Computed values

Sn (Imma) by PBE -> density 6.993 g/cm^3, average nearest-neighbor distance 3.074 Å, unit-cell edge length a 5.764 Å, unit-cell edge length b 6.081 Å, c lattice constant 3.217 Å, average nearest-neighbor distance at the 6-coordinate Sn site 3.132 Å; vs lab value: Sn (β (white, tetragonal), I41/amd): density 7.298 g/cm³
TaSbO5 (I4mm) by SCAN -> calculated E_g (direct) 2.476 eV